{"formula": "zincblende magnesium telluride", "case": "F substitutional on Te", "xc": "r2SCAN+rVV10 with HSE06 band edges", "spectral width of the emission at T = 300 K (h⁺ capture, initial q = 0) [eV]": 0.56}
{"formula": "InGa2Sb3", "sg": "Cc", "case": "Sb on In's site", "xc": "r2SCAN+rVV10 with HSE06 band edges", "remark": "further charges may be stable", "emission bandwidth at 300 K for electron capture by a center of charge +2 [eV]": 0.20}
{"formula": "M-type lutetium tantalate", "case": "Ta-on-Lu antisite", "xc": "r2SCAN with HSE06 band edges", "spectral width of the emission at T = 300 K (h⁺ capture, initial q = +1) [eV]": 0.64}
{"formula": "Y3InO6", "sg": "R-3", "case": "In vacancy, site 3b at 0 0 0.5", "xc": "r2SCAN with HSE06 band edges", "emission bandwidth at 300 K for electron capture by a center of charge -2 [eV]": 0.64}
{"formula": "matlockite-type strontium chlorofluoride", "sg": "#129", "case": "O substitutional on F", "xc": "r2SCAN with HSE06 band edges", "emission bandwidth at 300 K for electron capture by a center of charge 0 [eV]": 0.67}
{"formula": "magnesium orthosilicate", "sg": "#164", "case": "F substitutional on O, crystallographic site 6i, (x, y, z) = (0.19, 0.81, 0.22)", "xc": "r2SCAN with HSE06 band edges", "spectral width of the emission at T = 300 K (h⁺ capture, initial q = -1) [eV]": 0.92}
{"formula": "WSc2O6", "sg": "#136", "case": "N substitutional on O, 8j site at (0.31, 0.31, 0.35)", "xc": "r2SCAN with HSE06 band edges", "emission bandwidth at 300 K for electron capture by a center of charge 0 [eV]": 0.74}
{"formula": "Mg4CdS5", "sg": "I-4m2", "case": "F on S's site, site 4f at 0 0.5 0.05", "xc": "r2SCAN with HSE06 band edges", "spectral width of the emission at T = 300 K (h⁺ capture, initial q = -1) [eV]": 0.52}
{"formula": "Ti3Mg2O8", "sg": "#186", "case": "Mn substitutional on Mg, Wyckoff site 2b, x = 1/3, y = 2/3, z = 0.39", "xc": "r2SCAN with HSE06 band edges", "remark": "further charges may be stable", "spectral width of the emission at T = 300 K (h⁺ capture, initial q = +1) [eV]": 0.72}
{"formula": "wurtz-kesterite SnZnLi2Se4", "case": "Sn monovacancy", "xc": "r2SCAN with HSE06 band edges", "emission bandwidth at 300 K for electron capture by a center of charge +1 [eV]": 0.44}
{"formula": "indium titanate", "sg": "#62", "case": "Ni substitutional on In, Wyckoff site 4c, atomic coordinates 0.17, 0.25, 0.74", "xc": "r2SCAN with HSE06 band edges", "emission bandwidth at 300 K for electron capture by a center of charge 0 [eV]": 0.66}
{"formula": "Li4SeO5", "sg": "#15", "case": "Li monovacancy, site (0.11, 0.17, 0.44), multiplicity 8, Wyckoff letter f", "xc": "r2SCAN with HSE06 band edges", "remark": "further charges may be stable", "emission bandwidth at 300 K for electron capture by a center of charge 0 [eV]": 0.80}